DFT results

- hexagonal zirconium molybdenum telluride (Zr6MoTe2) (P-62m, No. 189): DFT-r2SCAN average spin moment m_s per Mo site including the moments it induces 1.06 μB
- hexagonal titanium manganese selenide (Ti6MnSe2) (P-62m, No. 189): DFT-r2SCAN average spin moment m_s per Mn site including the moments it induces 2.35 μB
- tetragonal NbV2Au2 intermetallic (I4/mmm, No. 139): DFT-r2SCAN (remark: With all its spins parallel, the crystal lies 141 meV per spin above this order in r2SCAN, which is far less than in the model. So its spins don't follow the model, and none of these values can be relied on) average spin moment m_s per V site including the moments it induces 1.71 μB
- Sc2MnZnC (P4/mmm): DFT-r2SCAN (remark: With all its spins parallel, the crystal lies 288 meV per spin above this order in r2SCAN, which is far more than in the model. So its spins don't follow the model, and none of these values can be relied on) average spin moment m_s per Mn site including the moments it induces 2.55 μB
- tetragonal LaCo4Ga8 intermetallic (I4/mmm, No. 139): DFT-r2SCAN average spin moment m_s per Co site including the moments it induces 1.37 μB
- orthorhombic zinc nickel platinum oxide (ZnNiPtO4) (Imma, No. 74): r²SCAN+U average spin moment m_s per Ni site including the moments it induces 2 μB
- orthorhombic MoCrNiRu intermetallic (Pmmm, No. 47): DFT-r2SCAN average spin moment m_s per Cr site including the moments it induces 1.22 μB
- tetragonal Sr4MgFe2O6S2 (P-4m2, No. 115): DFT-r2SCAN average spin moment m_s per Fe site including the moments it induces 4.8 μB
- trigonal RbPtTeO6 (P312, No. 149): DFT-r2SCAN average spin moment m_s per Pt site including the moments it induces 1 μB
- monoclinic barium gadolinium tantalum oxide (Ba2GdTaO6) (C2/m, No. 12): DFT-r2SCAN average spin moment m_s per Gd site including the moments it induces 7 μB
- monoclinic VSi2O6 (C2/c, No. 15): r²SCAN+U average spin moment m_s per V site including the moments it induces 1 μB
- hexagonal lithium niobium vanadium sulfide (Li2NbVS4) (P-6m2, No. 187): DFT-r2SCAN average spin moment m_s per V site including the moments it induces 1.11 μB
- trigonal actinium cobalt rhodium oxide (AcCoRhO6) (P312, No. 149): r²SCAN+U average spin moment m_s per Rh site including the moments it induces 2.9 μB
- orthorhombic lithium titanium molybdenum oxide (LiTiMoO4) (Cmcm, No. 63): DFT-r2SCAN average spin moment m_s per Mo site including the moments it induces 2.79 μB
- monoclinic lithium scandium titanium sulfide (Li3Sc2TiS6) (C2/m, No. 12): DFT-r2SCAN average spin moment m_s per Ti site including the moments it induces 1 μB
- monoclinic Ag2Mg2AsO6 (C2/m, No. 12): DFT-r2SCAN average spin moment m_s per Ag site including the moments it induces 0.38 μB
- orthorhombic K2CuCl2F2 (Cmce, No. 64): r²SCAN+U average spin moment m_s per Cu site including the moments it induces 1 μB
- hexagonal lanthanum aluminum vanadium sulfide (La3AlVS7) (P63, No. 173): DFT-r2SCAN average spin moment m_s per V site including the moments it induces 2.84 μB
- Rb4RuO4 (I4/m): DFT-r2SCAN average spin moment m_s per Ru site including the moments it induces 2 μB
- orthorhombic calcium manganese tungsten nitride (Ca2MnWN4) (Pmn21, No. 31): DFT-r2SCAN average spin moment m_s per Mn site including the moments it induces 4.9 μB
- tetragonal yttrium cobalt tin germanide (YCo4Sn4Ge2) (I-42m, No. 121): DFT-r2SCAN average spin moment m_s per Co site including the moments it induces 0.34 μB
- trigonal cesium technetium fluoride (Cs2TcF6) (P-3m1, No. 164): DFT-r2SCAN average spin moment m_s per Tc site including the moments it induces 3 μB
- monoclinic calcium palladium oxide (Ca5PdO6) (C2/m, No. 12): DFT-r2SCAN average spin moment m_s per Pd site including the moments it induces 2 μB
- double perovskite NaGdMgWO6: DFT-r2SCAN average spin moment m_s per Gd site including the moments it induces 7 μB
- TaCo2Ru (P4/mmm): DFT-r2SCAN (remark: With all its spins parallel, the crystal lies 63 meV per spin above this order in r2SCAN, which is far less than in the model. So its spins don't follow the model, and none of these values can be relied on) average spin moment m_s per Co site including the moments it induces 1.28 μB
- tetragonal TlSrLaCuO5 (P4mm, No. 99): DFT-r2SCAN average spin moment m_s per Cu site including the moments it induces 0.60 μB
- V5Fe (Cmmm): DFT-r2SCAN average spin moment m_s per Fe site including the moments it induces 1.03 μB
- brannerite-type CuV2O6 (C2/m): DFT-r2SCAN average spin moment m_s per Cu site including the moments it induces 1 μB
- orthorhombic rubidium lutetium cobalt oxide (RbLuCoO3) (Cmcm, No. 63): r²SCAN+U average spin moment m_s per Co site including the moments it induces 3 μB
- MnAl2Te4 (I-4): r²SCAN+rVV10 average spin moment m_s per Mn site including the moments it induces 5 μB
- cubic barium tin ruthenium oxide (Ba2SnRuO6) (Fm-3m, No. 225): DFT-r2SCAN average spin moment m_s per Ru site including the moments it induces 1.99 μB
- rhombohedral strontium magnesium ruthenium oxide (Sr2MgRuO6) (R-3, No. 148): DFT-r2SCAN average spin moment m_s per Ru site including the moments it induces 1.98 μB